Within DFT (PBEsol), Cu on the Pt site in barium platinum germanide BaPt₄Ge₁₂ (space group Im3̄) (1-in-8 replacement) is found to have a density of states N(E) averaged over approximately EF ± 0.4 eV of 0.464 states/eV per atom.
Within hybrid DFT (HSE06), Ca3Au2Zn9 (space group C2/m) is found to have a density of states N(E) averaged over approximately EF ± 0.4 eV of 0.326 states/eV per atom.
Si on the Ge site in strontium magnesium iridium germanide SrMgIrGe₂ (space group I4̄m2) (1-in-10 replacement) was studied in DFT (PBEsol), where its density of states N(E) averaged over approximately EF ± 0.4 eV equals 0.557 states/eV per atom.
Bi on the Si site (site 1 of 3) in platinum nickel silicide PtNi₂Si₃ (space group R3m) (1-in-12 replacement) was studied in hybrid DFT (HSE06), where its density of states N(E) averaged over approximately EF ± 0.4 eV equals 0.303 states/eV per atom.
Si on the Bi site in CaAuBi intermetallic (space group Cmc2₁) (1-in-8 replacement) was studied in hybrid DFT (HSE06), where its density of states N(E) averaged over approximately EF ± 0.4 eV equals 0.130 states/eV per atom.
Within DFT (r2SCAN), Al on the B site in tantalum molybdenum boride TaMo₂B₂ (space group P4/mbm) (1-in-12 replacement) is found to have a density of states N(E) averaged over approximately EF ± 0.4 eV of 0.408 states/eV per atom.
Sr substituting for Ba in Ba2AuSb (space group P4/mmm) (25% Sr) was studied in revTPSS, where its density of states N(E) averaged over approximately EF ± 0.4 eV equals 0.374 states/eV per atom.
the lutetium tin oxide Lu₅Sn₃O (space group Fmmm) was studied in r2SCAN+rVV10, where its density of states N(E) averaged over approximately EF ± 0.4 eV equals 0.536 states/eV per atom.
Within r2SCAN+D3(BJ), I on the Se site in Mo₃TaS₆Se₂ (space group P6̄m2) (1-in-8 replacement) is found to have a density of states N(E) averaged over approximately EF ± 0.4 eV of 0.158 states/eV per atom.
Within r2SCAN+SOC, Sb on the Te site (site 3 of 4) in MoNb₂Se₂Te₄ (space group P3m1) (1-in-16 replacement) (remark: doubtful: the cells may differ in a second way, such as a distortion that only some of them made, so their differences needn't come from the stated change) is found to have a density of states N(E) averaged over approximately EF ± 0.4 eV of 0.566 states/eV per atom.
Pb on the As site (5-fold site) in lanthanum iridium palladium arsenide LaIrPdAs₂ (space group P4/nmm) (1-in-16 replacement) was studied in DFT (r2SCAN) (remark: doubtful: the differences between the cells may be largely numerical noise or rounding), where its density of states N(E) averaged over approximately EF ± 0.4 eV equals 0.420 states/eV per atom.
Within DFT-LDA, P on the S site (site 2 of 2) in Pt₃S₂Se₂Te₂ (space group P3m1) (1-in-8 replacement) is found to have a density of states N(E) averaged over approximately EF ± 0.4 eV of 0.314 states/eV per atom.